Q: What does r2SCAN give for an O atom (bonded to 2 In and 1 Zn; 3.15 Å from the defect) at interstitial H (charge -1; as H on metal; nearest metals In at 1.9 Å, In at 2.1 Å, Ga at 3.1 Å, Zn at 3.3 Å and Zn at 3.5 Å) in a-InGaZnO4 (low density, 5.24 g/cc) (remark: not checked against measurements; a learned potential made the glass; usually not the lowest form at this charge; without the cell's charged background, about 0.2 eV higher per unit of positive charge; with the core hole its sign may differ)?
A: The initial-state O 1s binding energy relative to the average for oxygen in the defect-free film is -0.14 eV and the ΔEB(O 1s, initial state) with respect to the same site in the defect-free cell is -0.35 eV.